crystal, space group, system, method, remark, result
monoclinic HfO2, -, Sr_Hf–Sc_Hf, r2SCAN meta-GGA, the host may rearrange around Sc_Hf–Sr_Hf(-1), metastable (-/2-) level relative to the valence band maximum 0.74 eV
α-Al2O3, R-3c, interstitial H next to interstitial H, HSE06 hybrid DFT, -, metastable (2+/+) level relative to the valence band maximum 6.32 eV; metastable (2+/+) level's depth below the conduction band minimum 1.78 eV; metastable (+/0) level relative to the valence band maximum 1.92 eV; metastable (+/0) level's depth below the conduction band minimum 6.19 eV; metastable (-/2-) level relative to the valence band maximum 5.17 eV; metastable (-/2-) level's depth below the conduction band minimum 2.94 eV